First-principles data

DD-RSH-CAM gives nitrogen substituting for oxygen (NO) in orthorhombic BKNa2O3 (space group No. 59) (Wyck. 4f, x/a = 0.54, y/b = 0.25, z/c = 0.66) a donor level (+1/0) above Ev of 0.85 eV, a donor level (+1/0) below Ec of 6.73 eV, an acceptor level (0/-1) above Ev of 5.48 eV and an acceptor level (0/-1) below Ec of 2.09 eV.
DFT (r2SCAN) gives Ge on Al's site next to a vacancy of N in wurtzite AlN (space group P63mc) (remark: Ge_Al–v_N(+4) may not be converged; at or just beyond a band edge in HSE06) a transition level (+4/+3) above Ev of -0.79 eV.